Calculated properties

formula	case	functional	remark	result
polar orthorhombic (Pca21) Hf0.5Zr0.5O2 with Al on 6.25% of the cation sites and compensating vacancies on 1.56% of the O sites	(111) film, in-plane biaxial strain +1%, a single quasi-random Hf15Zr15Al2O63 configuration	r²SCAN+rVV10	-	average Bader charge of Al 2.59 e; average Bader charge of Hf 2.73 e; average Bader charge of Zr 2.69 e; average Bader charge of O -1.37 e
fcc Au	diffusion of Au-site Mn via Au vacancies, path: the lowest for long-range travel	RPBE	-	activation barrier for hopping 0.67 eV
clean Ru(0001)	reaction [C2H5S]* + Hf(NMe2)4 → NMe2* + [C2H5S]Hf(NMe2)3 (Hf(NMe2)4 = tetrakis(dimethylamido)hafnium) at a full inhibitor layer of ethanethiol (bound by EtSH → C2H5S* + ½ H2; 6.3 per nm²), 1.57 nm² supercell, gas pressure 10 Pa	transition-state theory on r²SCAN+rVV10	not checked against measurements; an inhibitor lifts off the surface, over an unknown barrier; from a constrained structure, not a true saddle; the final products' energy is unknown; with estimated vibrations	log₁₀ of the net reaction rate per surface site (s⁻¹) at 150 °C, side reactions ignored -55.0; log₁₀ of the net reaction rate per surface site (s⁻¹) at 250 °C, side reactions ignored -45.8; log₁₀ of the net reaction rate per surface site (s⁻¹) at 350 °C, side reactions ignored -39.5
a-InGaZnO4 (cooling rate 270 K/ps)	Ga atom (bonded to 5 O; 3.61 Å from the defect) at interstitial H (charge +1; as a hydroxyl; nearest metals Ga at 2.5 Å, In at 2.7 Å, Zn at 3.0 Å, In at 3.2 Å and Ga at 3.6 Å)	HSE06 on r²SCAN geometries	such values missed their lab check; a learned potential made the glass; the sign means little, as η is near 1	⁷¹Ga quadrupole coupling C_Q (eQV_zz/h) 7.7 MHz